BiLiGe2O6 (P4/mmm), at a pressure of 6 GPa by r2SCAN => lowest optical phonon at the zone centre (negative if imaginary) -218.0 cm⁻¹
Zn2STe (P6_3mc) by Stillinger-Weber (force field) (remark: without LO-TO splitting) => top optical phonon 419 cm-1